When MnMgTeO6 [P312] is calculated with r2SCAN+U, the n-type DOS effective mass is 4.4 m0, the effective density of states in the conduction band at 300 K is 2.3e+20 cm⁻³, the energy offset of the next same-spin conduction band is 0.08 eV, the effective mass of holes is 2.5 m0, the density of states effective mass of holes is 2.6 m0 and the effective valence band density of states (300 K) is 1.1e+20 cm⁻³.

We ran r2SCAN+rVV10 on barium copper indium selenide (BaCuInSe3) [Cmcm] and found that its n-type DOS effective mass is 0.14 m0, its effective density of states in the conduction band at 300 K is 1.3e+18 cm⁻³, its spacing of the two lowest CBs is 1.28 eV, its effective mass of holes is 1.4 m0, its density of states effective mass of holes is 2.7 m0 and its effective valence band density of states (300 K) is 1.1e+20 cm⁻³.

We ran r²SCAN on strontium indium nitride (Sr3In2N4) [C2/c] and found that its n-type DOS effective mass is 0.20 m0, its effective density of states in the conduction band at 300 K is 2.2e+18 cm⁻³, its spacing of the two lowest CBs is 1.44 eV, its effective mass of holes is 0.95 m0, its density of states effective mass of holes is 1.1 m0 and its effective valence band density of states (300 K) is 2.9e+19 cm⁻³.

We ran r²SCAN on TbErAc2O6 [P21/c] and found that its n-type DOS effective mass is 0.36 m0, its effective density of states in the conduction band at 300 K is 5.4e+18 cm⁻³, its spacing of the two lowest CBs is 0.27 eV, its effective mass of holes is 3.3 m0, its density of states effective mass of holes is 7.0 m0 and its effective valence band density of states (300 K) is 4.6e+20 cm⁻³.

When CaAlH5 (calcium aluminum pentahydride) [P21/c] is calculated with r²SCAN, the n-type DOS effective mass is 0.79 m0, the effective density of states in the conduction band at 300 K is 1.8e+19 cm⁻³, the spacing of the two lowest CBs is 0.63 eV, the effective mass of holes is 0.86 m0, the density of states effective mass of holes is 0.91 m0 and the effective valence band density of states (300 K) is 2.2e+19 cm⁻³.

We ran r²SCAN on barium zirconium vanadium oxide (BaZrV2O8) [C2/m] and found that its n-type DOS effective mass is 1.4 m0, its effective density of states in the conduction band at 300 K is 4e+19 cm⁻³, its spacing of the two lowest CBs is 0.38 eV, its effective mass of holes is 2.8 m0, its density of states effective mass of holes is 4.2 m0 and its effective valence band density of states (300 K) is 2.2e+20 cm⁻³.

When cesium rubidium potassium bromide (Cs4Rb3KBr8) [R-3m] is calculated with r2SCAN+rVV10, the n-type DOS effective mass is 0.38 m0, the effective density of states in the conduction band at 300 K is 5.9e+18 cm⁻³, the spacing of the two lowest CBs is 0.60 eV, the effective mass of holes is 3.6 m0, the density of states effective mass of holes is 7.4 m0 and the effective valence band density of states (300 K) is 5.1e+20 cm⁻³.

We ran r2SCAN+rVV10 on Cs2PbMgI6 [Fm-3m] and found that its n-type DOS effective mass is 0.71 m0, its effective density of states in the conduction band at 300 K is 1.5e+19 cm⁻³, its spacing of the two lowest CBs is 1.80 eV, its effective mass of holes is 1.3 m0, its density of states effective mass of holes is 5.2 m0 and its effective valence band density of states (300 K) is 3e+20 cm⁻³.

When sodium calcium technetium oxide (Na3Ca2TcO6) [C2/m] is calculated with r²SCAN, the n-type DOS effective mass is 15 m0, the effective density of states in the conduction band at 300 K is 1.4e+21 cm⁻³, the energy offset of the next same-spin conduction band is 2.94 eV, the separation between the spin-up and spin-down conduction band minima is 0.77 eV, the effective mass of holes is 5.7 m0 and the density of states effective mass of holes is 7.1 m0.

We ran r2SCAN+rVV10 on CrFrP2S7 [C2] and found that its n-type DOS effective mass is 7.5 m0, its effective density of states in the conduction band at 300 K is 5.1e+20 cm⁻³, its energy offset of the next same-spin conduction band is 0.01 eV, its effective mass of holes is 5.3 m0, its density of states effective mass of holes is 5.7 m0 and its effective valence band density of states (300 K) is 3.4e+20 cm⁻³.

We ran r²SCAN on calcium copper oxide (CaCuO2) [Cmmm] and found that its n-type DOS effective mass is 8.7 m0, its effective density of states in the conduction band at 300 K is 6.5e+20 cm⁻³, its energy offset of the next same-spin conduction band is 0.04 eV, its effective mass of holes is 1.2 m0, its density of states effective mass of holes is 4.5 m0 and its effective valence band density of states (300 K) is 2.4e+20 cm⁻³.

We ran r²SCAN on sodium silver bismuth phosphide (Na4Ag2BiP) [Amm2] and found that its n-type DOS effective mass is 0.57 m0, its effective density of states in the conduction band at 300 K is 1.1e+19 cm⁻³, its spacing of the two lowest CBs is 0.09 eV, its effective mass of holes is 0.63 m0, its density of states effective mass of holes is 0.78 m0 and its effective valence band density of states (300 K) is 1.7e+19 cm⁻³.

We ran r²SCAN on ZnO [Pbca] and found that its n-type DOS effective mass is 0.21 m0, its effective density of states in the conduction band at 300 K is 2.5e+18 cm⁻³, its spacing of the two lowest CBs is 4.34 eV, its effective mass of holes is 1.3 m0, its density of states effective mass of holes is 1.6 m0 and its effective valence band density of states (300 K) is 5.1e+19 cm⁻³. Experiment gives ZnO (wurtzite, P63mc) a hole mass of 0.6 m_e (298 K).

When BiCrTeO6 [P-31c] is calculated with r2SCAN+U, the n-type DOS effective mass is 1.7 m0, the effective density of states in the conduction band at 300 K is 5.7e+19 cm⁻³, the energy offset of the next same-spin conduction band is 0.00 eV, the effective mass of holes is 4.5 m0, the density of states effective mass of holes is 5.1 m0 and the effective valence band density of states (300 K) is 2.9e+20 cm⁻³.

We ran r²SCAN on K3Ca3IO8 [R-3m] and found that its n-type DOS effective mass is 0.56 m0, its effective density of states in the conduction band at 300 K is 1.1e+19 cm⁻³, its spacing of the two lowest CBs is 3.35 eV, its effective mass of holes is 2.4 m0, its density of states effective mass of holes is 3.9 m0 and its effective valence band density of states (300 K) is 2e+20 cm⁻³.

We ran r²SCAN on potassium sodium neptunium fluoride (K2NaNpF6) [P21/c] and found that its n-type DOS effective mass is 0.38 m0, its effective density of states in the conduction band at 300 K is 5.9e+18 cm⁻³, its energy offset of the next same-spin conduction band is 0.14 eV, its separation between the spin-up and spin-down conduction band minima is 0.16 eV, its density of states effective mass of holes is 28 m0 and its effective valence band density of states (300 K) is 3.7e+21 cm⁻³.